First-principles data

GGA-PBEsol predicts that KInRuH6 in P312 has an electron effective mass of 0.83 m_e. r²SCAN predicts that La2Ni4ZnGe3 in P-4m2 (remark: without LO-TO splitting) has a top zone-centre optical mode of 227 cm⁻¹. GGA-PBEsol gives LiScIrP in F-43m a mean atomic volume of 13.7 Å³ per atom. EAM (force field) gives MgPt5 in Cmmm (+1.5% strain applied along the [100] axis) an E_strained − E_unstrained of 1.040 meV atom⁻¹ and a uniaxial stress (tension positive) of 1.409 GPa. GGA-PBEsol predicts that Hf4Zr in I4/m has a bulk resistivity × MFP, basal plane of 7.339 10⁻¹⁶ Ω m², a ρλ figure of merit for c-axis transport of 7.103 10⁻¹⁶ Ω m², a polycrystalline Poisson's ratio ν (Hill average) of 0.318, a longitudinal acoustic velocity (polycrystalline average) of 3.634 km s⁻¹, a v_t (polycrystal) of 1.877 km s⁻¹ and a Θ_D (elastic) of 224.3 K. GGA-PBEsol gives YAgTeSe in Cmm2 a direction-averaged hole mass m_h (harmonic mean) of 0.423 m_e, a Hill shear modulus of 24.17 GPa, a polycrystalline Young's modulus (Hill) of 62.61 GPa, a maximum zone-centre vibrational frequency of the computational cell of 186.3 cm⁻¹, a mixing enthalpy with respect to P-421m YAgSe2 and P-421m YAgTe2 of 11.30 meV atom⁻¹ and a polycrystalline Poisson's ratio ν (Hill average) of 0.295. PET-OMat-S (machine-learned potential) gives Sr2SbCl in R-3m a second-order elastic constant C44 of 9.27 GPa, a polycrystalline Poisson's ratio ν (Hill average) of 0.312, a longitudinal acoustic velocity (polycrystalline average) of 2.935 km s⁻¹, a v_t (polycrystal) of 1.533 km s⁻¹ and a Θ_D (elastic) of 154.9 K. MACE-MPA-0 (machine-learned potential) gives MgCd2Zn3O6 in P3m1 a second-order elastic constant C44 of 19.17 GPa, a polycrystalline Poisson's ratio ν (Hill average) of 0.374, a longitudinal acoustic velocity (polycrystalline average) of 5.157 km s⁻¹, a v_t (polycrystal) of 2.312 km s⁻¹ and a Θ_D (elastic) of 323.7 K. WC predicts that Ti2Ni3 in C2/m (remark: doubtful: it includes the strain energy of another functional's geometry) has a formation energy per atom of -0.39 eV atom⁻¹. HSE gives HfPtZn in Cmcm an electronic DOS in a window of about ±0.2 eV centered on the Fermi energy of 0.247 states/eV per atom, a Hill shear modulus of 60.04 GPa, a polycrystalline Young's modulus (Hill) of 160.9 GPa, a polycrystalline Poisson's ratio ν (Hill average) of 0.340, a longitudinal acoustic velocity (polycrystalline average) of 4.183 km s⁻¹ and a v_t (polycrystal) of 2.062 km s⁻¹. r2SCAN0+SOC predicts that CsLi2Cl3 in Immm has a calculated band gap of 7.91 eV. r2SCAN+rVV10 predicts that ordered Sn0.6Ge0.4S2 in P-3m1 (biaxial ε_∥ = -0.8%, (0001) plane) has a lowest Γ-point phonon frequency excluding acoustic modes (imaginary reported as negative) of 15.70 cm⁻¹.